Compound & Space group & System & Theory & Result \\
\hline
ordered BeGe0.5Si0.5As2 & I-4 & - & DFT (r2SCAN) & average volume per atom 19.4 Å^3/atom \\
InFe2Ti & P4/mmm & spin-parallel state & DFT-PBEsol & length of lattice vector a 3.005 Å; unit-cell parameter c 5.991 Å; volumetric mass density 8.420 g/cm³; mean nearest-neighbour (NN) spacing 2.559 Å \\
BaPbHgO2I2 & Cm & - & TPSS & direction-averaged hole mass m_h (harmonic mean) 1.324 m₀ \\
BaCaSbH & P63mc & - & DFT-PBEsol & bulk modulus 28 GPa \\